Calculated properties

## BeTiO₃ (beryllium titanate) in R3̄
r2SCANh results
volume: 9.6 Å³ per atom

## ZnScGaS4 in I-4
r2SCAN, quasi-harmonic to first order results
mean linear thermal expansion at 300 K by r2SCAN: 5.3 10⁻⁶/K
mean linear thermal expansion from 300 to 1000 K by r2SCAN: 6.1 10⁻⁶/K
mean Grüneisen parameter at 300 K by r2SCAN: 0.42
thermal pressure coefficient at 300 K by r2SCAN: 0.68 MPa/K

## Ta₂CN in P6̄m2
r²SCAN results
spin polarisation of the current, negative for the minority spin: 0.00 %
lowest plasma frequency of any direction: 2.54 eV
highest plasma frequency of any direction: 5.52 eV
resistivity times mean free path: 10.2 10⁻¹⁶ Ω m²
resistivity times mean free path, along the best axis: 7.6 10⁻¹⁶ Ω m²
resistivity times mean free path, along the worst axis: 33.6 10⁻¹⁶ Ω m²

## CaDyTiNbO₄N₂ in Pc
HSE results
remark: 4f levels left out
calculated least direct gap: 2.96 eV

## Li3UF6 in Cmcm
r2SCAN+U results
density: 5.86 g/cm³
energy above competing phases: 38 meV/atom

## MgTe₈ in C2, temperature: 300
r2SCAN+rVV10 results
lattice thermal conductivity in its best direction at 300 K by the Boltzmann equation in r2SCAN: 1.15 W/(m K)
mean lattice thermal conductivity with one isotope of each element at 300 K by the Boltzmann equation in r2SCAN: 0.67 W/(m K)
share of the heat-carrying phonons' scattering that is by four-phonon collisions at 300 K by the Boltzmann equation in r2SCAN: 8.0 %
free path beyond which half of the heat is carried at 300 K by the Boltzmann equation in r2SCAN: 7.9 nm
lattice thermal conductivity along a at 300 K by the Boltzmann equation in r2SCAN: 0.44 W/(m K)
lattice thermal conductivity along b at 300 K by the Boltzmann equation in r2SCAN: 1.15 W/(m K)

## CoCr(BO₃)₂ in R3̄
r2SCAN+U results
largest atomic moment: 2.46 μB
magnetisation: 0.00 T
lead of parallel spins over the best other order: -11 meV per magnetic atom

## GaBF4 in I-42m
HSE06 with spin-orbit coupling where it matters, at 300 K results
density-of-states mass of the electrons in HSE06: 2.24 mₑ